## V_O defect in the interface region of Al₂O₃ on GaN(0001), N-face (0001̄) GaN/a-Al₂O₃ interface 2, site 4.7 Å into the Al₂O₃, bonded to 3 Al
HSE06 results
remark: one site in one model
total spin magnetisation in charge state +1: 1 μ_B
shortest Al-Al distance across the vacancy in charge state +1: 3.19 Å
Hirshfeld spin population of the most spin-polarized atom, Al, charge state +1: 0.29 μ_B

## beta-silicon nitride, (C_N–C_N) defect complex, charge -1, spin 1/2, on the N site with 3 Si at a mean 1.73 Å and the N site with 3 Si at a mean 1.73 Å, about C3h symmetry, nucleus: Si with 4 N at 1.70 to 1.74 Å, 4.3 Å from the atom with the most spin, mean of 3 alike
HSE06 results
remark: this charge is never the stable one
spin density integrated over the atom's Voronoi cell: -0.001 electrons

## the reaction TiNI* → TiN* + I* on N/Ti-terminated TiN(100)
rev-vdW-DF2 results
remark: this method puts whole depositions too far uphill
surface reaction energy ΔE, each adsorbate in its own cell: 0.95 eV

## amorphous InGaZnO4, Zn atom (bonded to 4 O and 1 H; to 3 O without the defect; 2.02 Å from the defect) at an O vacancy holding one H (charge +1; as H on metal; the missing O was bonded to 1 Ga and 2 Zn; nearest metals Zn at 1.9 Å, Zn at 2.1 Å, Ga at 2.1 Å, Zn at 2.8 Å and In at 3.3 Å)
r2SCAN results
remark: such values missed their lab check; a learned potential made the glass; includes a lasting rearrangement of the glass
⁶⁷Zn C_Q: 17.5 MHz
η (EFG): 0.57